DFT results

When RuF5 adsorbed on the Ru(0001) surface precovered with 9.8 × 10^14 O atoms/cm² (A = 1.02 nm²) is calculated with rev-vdW-DF2, the net QTAIM charge on the adsorbate is -0.48 e, the work-function difference between the surface with and without the adsorbate is 1.03 eV and the maximum harmonic vibrational wavenumber of the adsorbate is 660 cm^-1.

When MoO$_{2}$F$_{2}$ on C$_{2}$H$_{5}$-precovered Mo(110) (3.6 C$_{2}$H$_{5}$/nm²) (supercell area of 1.12 nm²) is calculated with rev-vdW-DF2, the net QTAIM charge on the adsorbate is -1.91 e, the work-function difference between the surface with and without the adsorbate is 0.82 eV and the maximum harmonic vibrational wavenumber of the adsorbate is 556 cm^-1.

We ran rev-vdW-DF2 on RhO(acac) adsorbed on Rh(100) (acac: acetylacetonate) and found that its net QTAIM charge on the adsorbate is -1.05 e, its change in work function due to adsorption of one adsorbate per 1.16 nm² is -0.79 eV and its maximum harmonic vibrational wavenumber of the adsorbate is 3041 cm^-1.

When atomic I adsorbed on Si-terminated tetragonal WSi2(112) precovered with 14.5 O per nm² (1.24 nm² cell) is calculated with rev-vdW-DF2 (remark: the surface itself rearranges; the layer rearranges into a lower form than its reference; may include a further rebuilding of the surface), the net QTAIM charge on the adsorbate is -0.42 e, the work-function difference between the surface with and without the adsorbate is 0.22 eV and the maximum harmonic vibrational wavenumber of the adsorbate is 140 cm^-1.

We ran r2SCAN+rVV10 on SiHCl$_{3}$-adsorbed hydroxylated wurtzite ZnO(0001) slab with 5.6 bridging OH/nm² (associative (non-dissociative) adsorption at 0.92 nm⁻²) (remark: the slab has an unscreened polarization field; at best metastable, as a reacted form is lower in r2SCAN+rVV10; a bond of the surface opens) and found that its net atoms-in-molecules (Bader) charge on the adsorbate is 0.02 e and its adsorption-induced vacuum level shift is 1.64 eV.

We ran rev-vdW-DF2 on atomic Cl adsorbed on Si-terminated NbSi2(10-12) precovered with 11.7 F per nm² (1.53 nm² cell) (remark: the surface itself rearranges; the layer rearranges into a lower form than its reference; the layer has a lower arrangement that the search missed; may include a further rebuilding of the surface) and found that its net QTAIM charge on the adsorbate is -0.66 e, its work-function difference between the surface with and without the adsorbate is -0.06 eV and its maximum harmonic vibrational wavenumber of the adsorbate is 290 cm^-1.

We ran r2SCAN+rVV10 on MeOH adsorbed on β-Si3N4(0001) with 6.0 Si-H and 6.0 NH per nm² (coverage 0.67 per nm², intact) and found that its net atoms-in-molecules (Bader) charge on the adsorbate is -0.02 e and its adsorption-induced vacuum level shift is -0.06 eV.

When OH on GaN(0001) with 0.75 F per top Ga atom (associative (non-dissociative) adsorption at 0.95 nm⁻²) is calculated with r2SCAN+rVV10 (remark: a self-trapped state could be lower; the gap nearly closes, so it's sensitive to the cell and method; the slab has an unscreened polarization field; a bond of the surface opens), the net atoms-in-molecules (Bader) charge on the adsorbate is -0.65 e, the adsorption-induced vacuum level shift is -0.85 eV and the size of the Hirshfeld-partitioned spin moment on the adsorbed species is 0.00 Bohr magnetons.

When CF3CCHC(CF2)O adsorbed on Al/Cu-terminated θ-CuAl2(101) is calculated with rev-vdW-DF2, the net QTAIM charge on the adsorbate is -2.86 e, the change in work function due to adsorption of one adsorbate per 1.88 nm² is 0.44 eV and the maximum harmonic vibrational wavenumber of the adsorbate is 3053 cm^-1.

We ran rev-vdW-DF2 on adsorbed CH$_{2}$C(C)NCCHN on Co/Si-terminated CoSi$_{2}$(110) and found that its net QTAIM charge on the adsorbate is -3.81 e, its change in work function due to adsorption of one adsorbate per 1.21 nm² is -0.15 eV and its maximum harmonic vibrational wavenumber of the adsorbate is 3010 cm^-1.

When acetylacetone (enol) adsorbed on Si(100)-(2×1), with one Br on each dimer atom (associative (non-dissociative) adsorption at 0.85 nm⁻²) is calculated with r2SCAN+rVV10, the net atoms-in-molecules (Bader) charge on the adsorbate is 0.01 e and the adsorption-induced vacuum level shift is -0.19 eV.

We ran r2SCAN+rVV10 on CF adsorbed on hydroxylated anatase TiO2(001), with 4.7 terminal OH per nm² (coverage 0.78 per nm², intact) (remark: a self-trapped state could be lower; the gap nearly closes, so it's sensitive to the cell and method; the real surface's reconstruction is left out; at best metastable, as a reacted form is lower in r2SCAN+rVV10; a bond of the surface opens) and found that its net atoms-in-molecules (Bader) charge on the adsorbate is 0.64 e, its adsorption-induced vacuum level shift is -0.47 eV and its size of the Hirshfeld-partitioned spin moment on the adsorbed species is 0.00 Bohr magnetons.